Simulation summary

When subsurface interstitial H under the Cu(100) surface (1.7 H atoms/nm², most stable site up to 2.15 Å deep) is calculated with BEEF-vdW on rescaled rev-vdW-DF2 geometries (remark: the same calculation in rev-vdW-DF2 missed its lab check on pure metals), the dissolution energy of hydrogen (reference: 0.5 H2 gas, negative means exothermic) is 0.77 eV and the ΔE vs. H(ads) is 0.64 eV. When calcium and hafnium co-doped GaN, hexagonal BN-like polymorph with planarity enforced, 4.17% and 4.17% of cation sites respectively (zero pressure, one Ga44Ca2Hf2N48 SQS) is calculated with DFT (r2SCAN) (remark: not checked against measurements), the energy referenced to the wurtzite polymorph is 419.1 meV per formula unit. We ran transition-state theory on rev-vdW-DF2//r2SCAN+rVV10 on the reaction HfCl4 → HfCl3* + Cl* at a full inhibitor layer of N,N-dimethylaniline (bound by PhNMe2 → C8H10N* + ½ H2; 2.0 per nm²) on bare W(110) (1.48 nm² cell, gas at 10 Pa) (remark: not checked against measurements; the product can fall back, so it assumes a further step that takes 1 s; with estimated vibrations) and found that its log10 of the net rate per site in s⁻¹ at 150 °C, ignoring competing reactions is -6.1, its log10 of the net rate per site in s⁻¹ at 250 °C, ignoring competing reactions is -7.6 and its log10 of the net rate per site in s⁻¹ at 350 °C, ignoring competing reactions is -8.6. When In incorporated on the Al sublattice in β-AlNi is calculated with DFT (r2SCAN) (remark: not checked against measurements), the V_rel is 7.2 Å3, the formation energy sensitivity to equibiaxial tensile strain in the (001) plane, ∂E_form/∂ε is -57 meV/% and the ∂E_form/∂ε for [100] uniaxial loading with free lateral relaxation, tensile strain positive is -18 meV/%. When a Zn atom (bonded to 4 O; 3.23 Å from the defect) at interstitial H (charge -1; as a hydroxyl; nearest metals Zn at 2.3 Å, Zn at 2.4 Å, In at 2.7 Å, Zn at 2.7 Å and Zn at 2.8 Å) in amorphous In-Zn-O with In:Zn = 1:3 is calculated with LAK on r2SCAN geometries (remark: such values missed their lab check; a learned potential made the glass; it may ionize in a larger cell; metals trap two of the electrons, and in HSE06 such forms are almost never as stable as charge +1), the nuclear quadrupole coupling constant C_Q of ⁶⁷Zn is 18.5 MHz. When the bond-breaking step that turns adsorbed AlHCl into adsorbed AlH plus chlorine adatom on Al/Ir-terminated IrAl(110) is calculated with harmonic transition-state theory on rev-vdW-DF2 (remark: this method missed its lab check on barriers; a bond is so stretched that an adsorbate may be little more than its pieces), the log10 kf(200 °C) in s⁻¹ is 0.6, the log10 kf(300 °C) in s⁻¹ is 2.6 and the log10 kf(400 °C) in s⁻¹ is 4.1. When an O atom (neighbours In at 2.05 Å (which has 5 O), In at 2.11 Å (4 O), In at 2.13 Å (5 O); 3.69 Å from the defect) at an O vacancy holding one H (charge 0; as H on metal; the missing O was bonded to 3 In; nearest metals In at 1.9 Å, In at 2.1 Å, In at 2.5 Å, Zn at 2.6 Å and In at 3.6 Å) in amorphous In-Ga-Zn oxide (In:Ga:Zn = 3:1:1) is calculated with HSE06 on r2SCAN geometries (remark: a learned potential made the glass; this form is never the stable one in HSE06), the s-channel spin population in the atom's projector augmented-wave sphere is 0.003 electrons and the p component of the local spin magnetization in the PAW sphere is 0.045 electrons. When an anatase TiO2 supercell of 16 formula units containing 1 substitutional Be (Ti site) and 1 interstitial Be (most favorable arrangement found, P1 symmetry, no external stress) is calculated with HSE06 on r2SCAN+rVV10 geometries (remark: not checked against measurements), the computed band gap Eg is 3.81 eV. We ran DFT (r2SCAN) on a Zn atom (bonded to 5 O; 3.72 Å from the defect) at interstitial H (charge -1; as H on metal; nearest metals Zn at 1.6 Å, Ga at 1.8 Å, Zn at 2.8 Å, Zn at 2.9 Å and Ga at 2.9 Å) in amorphous oxide with a metal composition of In:Ga:Zn = 1:3:2 (remark: such values missed their lab check; a learned potential made the glass; usually not the lowest form at this charge) and found that its nuclear quadrupole coupling constant C_Q of ⁶⁷Zn is -9.0 MHz and its asymmetry parameter η of the electric field gradient tensor is 0.82. We ran DFT (PBEsol) on the band of the bend of SiH bonded to four Si (2 modes per cell) at the reacting site after the step SiH3CH3(g) → SiH2CH3* + H* (at an adatom and the nearest rest atom (bare Si and bare Si)) on clean Si(111)-2×2 with adatoms (lateral cell size 1.5 nm²) (remark: not checked against measurements; the product may have lower forms; rough, from few k-points) and found that its infrared band strength per cell, summed over the two in-plane axes is 650 km/mol. We ran r2SCAN+rVV10 on a surface Al atom (bonded to 6 Ru and 4 Al, and to Mg of the adsorbate; 0.1 Å below the adsorbate-free surface's top heavy atom) beside reacted MgCp2 (split into C5H5Mg (on Al and Ru) and C5H5 (on Ru)) on pristine RuAl(110) (θ = 1.00 nm⁻²) (remark: other products may be lower) and found that its smallest bond length d(Al–Ru) is 2.54 angstrom, its maximum bond distance r_max(Al–Ru) is 2.59 angstrom, its length of the shortest aluminum–aluminum bond is 2.92 angstrom, its length of the longest aluminum–aluminum bond is 2.98 angstrom and its bond length between surface Al and adsorbate Mg is 2.96 angstrom. We ran HSE06-D3(BJ)//r2SCAN+rVV10 on the reaction SiH4(g) → SiH3* + H* (dissociative adsorption) at the two atoms of one dimer (bare Si and bare Si) on clean Si0.25Ge0.75(001)-(2×1) surface (2.51 nm² slab cell) (remark: r2SCAN+rVV10 missed its lab check on barriers; one random arrangement of the alloy) and found that its activation energy with respect to the adsorbed reactant is 0.25 eV, its relative energy of the transition state (zero = separated reactants) is -0.17 eV, its barrier for the reverse reaction is 2.08 eV and its effective energy barrier (largest climb from any state to any later state on the path) is 0.25 eV. When anatase TiO2 with 1 Mg for Ti and 2 Sb for Ti in 8 formula units (lowest arrangement found, stress-free, space group P2, the ideal anatase cell's axes a ≤ b) is calculated with r2SCAN+rVV10 (remark: this method missed its lab check), the soft TO mode frequency for E ∥ a is 135 cm⁻¹, the wavenumber of the soft transverse optical phonon polarised along b is 135 cm⁻¹, the c-axis soft-mode frequency is 317 cm⁻¹, the fraction of the a-axis ionic permittivity due to the soft mode is 0.14, the soft-mode fraction of the ionic dielectric tensor component ε_ion,bb is 0.14 and the c-axis soft-mode contribution normalized to the c-axis ionic dielectric constant is 0.11. We ran RPBE//rev-vdW-DF2 on the formation of adsorbed Cp and SiH from adsorbed cyclo[CH(SiH)CHCHCHCH] on silicon-terminated C49-TiSi2(021) (axis convention a < c < b) (remark: not checked against measurements) and found that its reaction energy relative to isolated adsorbed species, without coadsorbate interactions is 0.01 eV. When ZnO (P63mc) with La on 6.25% of the Zn sites (2.6×10²¹ cm⁻³) (periodic array of neutral dopants, at the undoped r2SCAN lattice) is calculated with DFT (r2SCAN) (remark: the same calculation in HSE06 missed its lab check), the change in the electron optical mass on including SOC (rigid bands of the undoped host filled with as many electrons) is 0.0 %. When an O vacancy with added Cl near the interface of amorphous SiO2 on amorphous InGaZnO4 (3.3 Å into the amorphous InGaZnO4 from interface 1) is calculated with HISS (remark: one site in one model; includes a wider rearrangement of the stack; a lower structure may be missing; not checked against measurements), the reaction energy of passivation with Cl2 as the atomic reservoir, EF at midgap of amorphous InGaZnO4 (negative if exothermic) is 0.33 eV and the DFT reaction energy of HCl passivation with 1/2 H2 by-product, EF at mid-gap in amorphous InGaZnO4 (negative values exothermic) is 1.34 eV. We ran DFT (r2SCAN) on an interstitial O2 molecule in amorphous In2O3 (charge 0, as a triplet O2 molecule, with O bonded to In at 2.50 Å, and O bonded to no metal) (remark: a learned potential made the glass) and found that its bond distance R_O–O is 1.216 angstrom, its highest harmonic vibrational frequency of the defect atoms (host fixed) is 1477 cm⁻¹ and its mean QTAIM charge of those O atoms is -0.08 e. We ran rev-vdW-DF2 on a single Ag adatom on bare TiN(100) (remark: the same calculation in r2SCAN+rVV10 missed its lab check on metal adatoms; the program warned about an electronic state) and found that its E_ads (vs. isolated atom, negative = bound) is -1.442 eV. When the midpoint of the slip by 1/6[11-2] on (111) in a random fcc Cu0.917Mg0.083 alloy (without segregation) is calculated with DFT (r2SCAN) (remark: rough), the rigid-body expansion along the fault-plane normal is 0.05 angstrom. We ran harmonic transition-state theory on RPBE//rev-vdW-DF2 on the reaction CCHCCHC* → CHCCHC* + C* on Rh(111) and found that its log10 kf(200 °C) in s⁻¹ is 0.7, its log10 kf(300 °C) in s⁻¹ is 2.9, its log10 kf(400 °C) in s⁻¹ is 4.5 and its log10 of the site-normalized backward rate constant in s⁻¹ at unit coverages, 300 °C is 2.6. When gaseous TaCl3(OMe) (name: trichloro(methoxo)tantalum) is calculated with ωB97M-V without VV10//ωB97X-D3(BJ) (remark: not checked against measurements), the static electronic polarizability (αxx + αyy + αzz)/3 is 15.5 Å3. We ran RPBE//rev-vdW-DF2 on the reaction 12/7 Ni2Si(s) + Ni(CH2CHCH2)Cp(g) → 1/7 Ni31Si12(s) + 11/2 C(s) + 5/2 CH4(g) (remark: this method missed its lab check, putting depositions too far uphill) and found that its electronic energy of reaction is -3.77 eV, its reaction free energy ΔG(T = 200 °C, pi = 1 bar for each gas) is -4.51 eV, its reaction free energy ΔG(T = 300 °C, pi = 1 bar for each gas) is -4.65 eV and its reaction free energy ΔG(T = 400 °C, pi = 1 bar for each gas) is -4.78 eV. When P_Se defect in a free-standing 2H-WSe2 monolayer is calculated with rev-vdW-DF2, the stable charge state at midgap Fermi level is -1 e. When ligand dissociation Ru(CH3C(CH)C(CH2)CH3)(CO)3* → Ru(CO)3* + CH3C(CH)C(CH2)CH3* on the (10-11) facet of Ru is calculated with harmonic transition-state theory on optB88-vdW//rev-vdW-DF2 (remark: the same calculation in rev-vdW-DF2 missed its lab check on barriers), the log10 kf(200 °C) in s⁻¹ is 9.0, the log10 kf(300 °C) in s⁻¹ is 9.5 and the log10 kf(400 °C) in s⁻¹ is 9.8. We ran r2SCAN + defect scattering theory on a Si self-interstitial in OsSi (space group Pm-3m) (remark: not checked against measurements; a host atom left its site as it relaxed; spin-orbit coupling would change it; may not be converged with the cell's size) and found that its residual resistivity per atomic percent in the dilute limit is 16.9 μΩ cm per at.%. When the gas-phase protolysis HfF4 + HCOOH → Hf(HCOO)F3 + HF is calculated with ωB97X-D3(BJ), the reacting Hf-F bond length in reactant 1 is 1.90 angstrom, the Mayer bond order (MBO) of the reactive Hf–F bond in the first reactant is 0.98, the Hirshfeld partial charge on the Hf atom of the first reactant is 1.07 e, the H–O interatomic distance for the bond undergoing reaction in the second reactant is 0.97 angstrom and the MBO of the reacting H–O bond in reactant 2 is 0.95. When an isolated HfO2(110) slab of 2 cation layers cleaved from the bulk polar orthorhombic Pmn21 phase (bare slab, Miller indices for a 3.4 × 5.1 × 3.8 Å cell) is calculated with LDA on r2SCAN+rVV10 geometries (remark: not checked against measurements), the surface energy per unit area (mean of both faces) is 1.55 J m⁻², the excess energy over the monoclinic bulk crystal (space group P21/c) is 1230.5 meV per cation, the energy of the parent bulk crystal relative to the bulk monoclinic (P21/c) phase is 101.0 meV per cation and the magnitude of the vacuum-level offset between the two faces is 0.00 eV. When Ir (space group Fm-3m) (in compression along [110], other stresses relaxed) is calculated with DFT (r2SCAN) (remark: past the first instability in r2SCAN), the compressive Cauchy stress at a compressive strain of 19% is 177.2 GPa, the compressive Cauchy stress at a compressive strain of 20% is 191.8 GPa and the compressive Cauchy stress at a compressive strain of 22% is 235.4 GPa. We ran rev-vdW-DF2 on SiHN(CH3)2 adsorbed on Ni/Si-terminated NiSi(111) and found that its nearest-neighbour N_ads–Si_surf distance is 1.95 angstrom, its shortest Si(adsorbate)–Si(surface) bond length is 2.36 angstrom, its nearest-neighbour Si_ads–Ni_surf distance is 2.43 angstrom, its d(C–N) in the adsorbate is 1.49 angstrom, its d(N–Si) in the adsorbate is 1.97 angstrom and its d(Si–H) in the adsorbate is 1.51 angstrom. We ran r2SCAN on HSE06 geometries on the Ti interstitial in beta-Si3N4 (charge 0, spin 1, about Ci symmetry, nucleus: Si with 4 N at 1.72 to 1.76 Å, 2.8 Å from the atom with the most spin, mean of 2 alike) (remark: this charge is never the stable one; the isotropic part lacks core polarization) and found that its A_iso(²⁹Si) is 3.10 MHz and its ²⁹Si anisotropic hyperfine parameter b (with A∥ = a + 2b) is -1.27 MHz. We ran DFT (r2SCAN) on an In atom (with a share of the trapped electrons; neighbours O at 2.11, 2.20 and 2.37 Å; nearest metal Zn at 2.81 Å; 2.67 Å from the defect) at an O vacancy holding one H (charge -1; as H on metal; the missing O was bonded to 1 In, 1 Ga and 1 Zn; nearest metals Zn at 1.6 Å, Ga at 2.1 Å, In at 2.7 Å, In at 3.6 Å and In at 3.7 Å) in amorphous InGaZnO4 of low density (5.24 g/cm³) (remark: not checked against measurements; a learned potential made the glass; metals trap two of the electrons, and in HSE06 such forms are almost never as stable as charge +1; includes a lasting rearrangement of the glass; without the cell's charged background, about 0.2 eV higher per unit of positive charge; with the core hole its sign may differ) and found that its initial-state In 1s core-level binding energy shift relative to the In average in the defect-free film is 0.33 eV and its In 1s binding energy shift without final-state effects, relative to the same atom in the absence of the defect is 0.28 eV. When an anatase TiO2 supercell of 8 formula units with 1 Mg and 2 Ta substituting for Ti (lowest-energy configuration found, zero stress, space group Cm, ideal anatase axes with a ≤ b) is calculated with PBEsol on r2SCAN+rVV10 geometries (remark: this method missed its lab check), the electronic contribution to the permittivity along a is 5.98, the high-frequency dielectric constant along b is 5.96 and the cc component of the high-frequency dielectric tensor ε∞ is 5.41.